Computed values

Formula & Space group & Case & Functional & Remark & Electron effective mass [m₀] \\
\hline
Na$_2$Li$_2$MgZnTe$_4$ & Cm, #8 & uniaxial strain ∥ [010]: +1.2% & GGA-PBEsol & - & 0.16 \\
Mg3Sn2ZnO6 & P4mm & at 3 GPa & rev-vdW-DF2 & - & 0.31 \\
Sr$_2$SI$_2$ & P$\bar{3}$m1, #164 & - & rev-vdW-DF2 & - & 0.59 \\
C$_6$H$_{18}$N$_8$O$_6$S$_2$ & P$\bar{1}$, #2 & (001)-plane biaxial strain: -3.6% & rVV10 & - & 2.49 \\
Ba$_2$CaMoO$_6$ & C2/m, #12 & - & r²SCAN & doubtful & 0.92 \\
BaSr$_2$Sc$_2$O$_6$ & I4/mmm, #139 & - & r2SCAN+D3(BJ)-ATM & - & 1.06 \\
CsLuTe$_2$ & P6$_3$/mmc, #194 & - & r2SCAN+SOC & - & 0.44 \\
InSbS2 & R3m & -0.75% biaxial strain in the (0001) plane & rVV10 & - & 0.28 \\
C$_8$H$_4$Cr$_2$Te$_8$P$_2$ & Cmce, #64 & - & r2SCAN+rVV10 & doubtful & 0.66 \\
MgZn$_3$STe$_3$ & Amm2, #38 & - & GGA-PBEsol & - & 0.10 \\
Ag$_2$Bi$_2$ZrO$_4$Se$_2$ & I4/mmm, #139 & (001)-plane biaxial strain: -0.75% & GGA-PBEsol & - & 0.23 \\
cubic perovskite lithium tantalate & - & - & DFT-LDA & doubtful & 0.38 \\
Si$_2$H$_7$NS & Cc, #9 & (001)-plane biaxial strain: -0.75% & DFT-LDA & doubtful: the cells may differ in a second way, such as a distortion that only some of them made, so their differences needn't come from the stated change & 0.76 \\
SbGa3Se6 & P21/m & on the lattice of SbAs3Se6 & r2SCAN+D3(BJ) & - & 0.30 \\
orthorhombic barium disilicide & Pnma, #62 & (010)-plane biaxial strain: +0.75% & r²SCAN & - & 0.41 \\
carbon dioxide & Pbcn, #60 & (100)-plane biaxial strain: -0.75% & r2SCAN+D3(BJ) & - & 0.71 \\
C$_{17}$H$_{15}$NO$_4$ & P1, #1 & - & DFT-LDA & - & 4.47 \\
cubic Hf3N4 & I-43d & - & MGGAC & - & 0.40 \\
HfPd$_2$O$_6$ & P$\bar{3}$1m, #162 & - & r²SCAN & - & 0.60 \\
AuAs$_3$O$_8$ & C2/m, #12 & - & r²SCAN & - & 0.63 \\
tin(IV) sulfide & R$\bar{3}$m, #166 & pressure: 3 GPa & rev-vdW-DF2 & - & 0.35 \\
Mg$_7$S$_5$Se$_2$ & R$\bar{3}$m, #166 & - & GGA-PBEsol & - & 0.32 \\
KRbSn2O3 & R-3m & - & rSCAN & - & 0.31 \\
polar orthorhombic zirconium dioxide & - & strained +1.5% in shear between [010] and [100] & BLYP & doubtful & 1.33 \\
BaSbH & P1 & -3% biaxial strain in the (010) plane & r²SCAN & doubtful & 0.16 \\
Ba2Sr2Se3Te & I4/mmm & at 4 GPa & r²SCAN & - & 0.37 \\
Fr$_2$NiF$_6$ & Fm$\bar{3}$m, #225 & - & r²SCAN & - & 5.57 \\
C$_6$H$_6$BFO$_2$ & P2$_1$/c, #14 & (010)-plane biaxial strain: +2% & BLYP+D3(BJ) & doubtful & 3.34 \\
ZrMoWO$_8$ & Cm, #8 & ε = +1.5% along [010], all other strain components zero & HSE & - & 0.83 \\
silver antimony sulfide & Pnma, #62 & (010)-plane biaxial strain: -0.5% & HSE & - & 0.37 \\
SrZrTeO6 & P312 & - & mBJ & - & 0.93 \\
B$_6$As$_5$Sb & Pm, #6 & -3% biaxial strain in (100), no Poisson relaxation & HSE & - & 0.29 \\